Compound	Space group	Method	Result
In₅Ir₂Y	Immm, No. 71	r²SCAN	Im ε_inter at ħω = 0.5 eV 38; Im ε_inter at ħω = 0.75 eV 42; Im ε_inter at ħω = 1 eV 37; Im ε_inter at ħω = 1.25 eV 30; Im ε_inter at ħω = 1.5 eV 19; Im ε_inter at ħω = 2 eV 18
BaPdSb2	Cmcm	r2SCAN+rVV10	Im ε_inter at ħω = 3 eV 10; Im ε_inter at ħω = 5 eV 7.5
YMgO	Cmce	r²SCAN	Im ε_inter at ħω = 3 eV 6.8; Im ε_inter at ħω = 5 eV 1.8
Ga₂Pt₂ScY	P3̄m1, No. 164	r²SCAN	Im ε_inter at ħω = 3 eV 13; Im ε_inter at ħω = 5 eV 8.5
GaInMg₄	P4/mmm, No. 123	r²SCAN	Im ε_inter at ħω = 3 eV 14; Im ε_inter at ħω = 5 eV 2.7
Sn₂LaSr	P4/mmm, No. 123	r²SCAN	Im ε_inter at ħω = 0.5 eV 18; Im ε_inter at ħω = 0.75 eV 12; Im ε_inter at ħω = 1 eV 18; Im ε_inter at ħω = 1.25 eV 20; Im ε_inter at ħω = 1.5 eV 21; Im ε_inter at ħω = 2 eV 16
AuGaTe4	C2/m	r2SCAN+rVV10	Im ε_inter at ħω = 3 eV 9.4; Im ε_inter at ħω = 5 eV 6.9
AlAgPdSc	F4̄3m, No. 216	r²SCAN	Im ε_inter at ħω = 0.5 eV 68; Im ε_inter at ħω = 0.75 eV 32; Im ε_inter at ħω = 1 eV 17; Im ε_inter at ħω = 1.25 eV 35; Im ε_inter at ħω = 1.5 eV 19; Im ε_inter at ħω = 2 eV 7.0
BaSc4O6	Cmcm	r²SCAN	Im ε_inter at ħω = 3 eV 0.53; Im ε_inter at ħω = 5 eV 0.87
Y₄Sb₃Te	Pm3̄m, No. 221	r2SCAN+rVV10	Im ε_inter at ħω = 0.5 eV 5.9; Im ε_inter at ħω = 0.75 eV 1.5; Im ε_inter at ħω = 1 eV 3.2; Im ε_inter at ħω = 1.25 eV 6.6; Im ε_inter at ħω = 1.5 eV 7.7; Im ε_inter at ħω = 2 eV 7.7
rock-salt EuTe	-	r2SCAN+rVV10	Im ε_inter at ħω = 3 eV 4.3; Im ε_inter at ħω = 5 eV 7.2
Zr2Pt3Si4	Cmce	r²SCAN	Im ε_inter at ħω = 0.5 eV 42; Im ε_inter at ħω = 0.75 eV 32; Im ε_inter at ħω = 1 eV 28; Im ε_inter at ħω = 1.25 eV 26; Im ε_inter at ħω = 1.5 eV 24; Im ε_inter at ħω = 2 eV 22
Nb2Cu2GeSi	P4mm	r²SCAN	Im ε_inter at ħω = 3 eV 18; Im ε_inter at ħω = 5 eV 9.3
Sr3Si5	P-62m	r²SCAN	Im ε_inter at ħω = 0.5 eV 7.3; Im ε_inter at ħω = 0.75 eV 14; Im ε_inter at ħω = 1 eV 13; Im ε_inter at ħω = 1.25 eV 10; Im ε_inter at ħω = 1.5 eV 7.6; Im ε_inter at ħω = 2 eV 13
InRu₄Zr₃	R3̄m, No. 166	r²SCAN	Im ε_inter at ħω = 3 eV 21; Im ε_inter at ħω = 5 eV 14
SnCu₂BaGe	P4/nmm, No. 129	r²SCAN	Im ε_inter at ħω = 3 eV 13; Im ε_inter at ħω = 5 eV 6.4
Hf₅Sc	P6̄2m, No. 189	r²SCAN	Im ε_inter at ħω = 3 eV 18; Im ε_inter at ħω = 5 eV 5.8
PbCuSm	P6₃mc, No. 186	r²SCAN	Im ε_inter at ħω = 3 eV 13; Im ε_inter at ħω = 5 eV 9.1
GaSc₃C	Pm3̄m, No. 221	r²SCAN	Im ε_inter at ħω = 3 eV 16; Im ε_inter at ħω = 5 eV 11
AlMgLa₂O₆	R3̄, No. 148	r²SCAN	Im ε_inter at ħω = 0.5 eV 15; Im ε_inter at ħω = 0.75 eV 7.5; Im ε_inter at ħω = 1 eV 4.0; Im ε_inter at ħω = 1.25 eV 1.6; Im ε_inter at ħω = 1.5 eV 1.1; Im ε_inter at ħω = 2 eV 0.61
Pt₃ScLa₂Si₄	P4̄m2, No. 115	r²SCAN	Im ε_inter at ħω = 0.5 eV 50; Im ε_inter at ħω = 0.75 eV 24; Im ε_inter at ħω = 1 eV 17; Im ε_inter at ħω = 1.25 eV 20; Im ε_inter at ħω = 1.5 eV 19; Im ε_inter at ħω = 2 eV 15
cubic double perovskite ReMgBa₂O₆	-	r²SCAN	Im ε_inter at ħω = 0.5 eV 1.3; Im ε_inter at ħω = 0.75 eV 0.18; Im ε_inter at ħω = 1 eV 0.02; Im ε_inter at ħω = 1.25 eV 0.00; Im ε_inter at ħω = 1.5 eV 0.00; Im ε_inter at ħω = 2 eV 0.00
Sn₂Pd₅	Ibam, No. 72	r²SCAN	Im ε_inter at ħω = 0.5 eV 92; Im ε_inter at ħω = 0.75 eV 45; Im ε_inter at ħω = 1 eV 23; Im ε_inter at ħω = 1.25 eV 17; Im ε_inter at ħω = 1.5 eV 15; Im ε_inter at ħω = 2 eV 16
RhH	Fm-3m	r²SCAN	Im ε_inter at ħω = 3 eV 12; Im ε_inter at ħω = 5 eV 4.2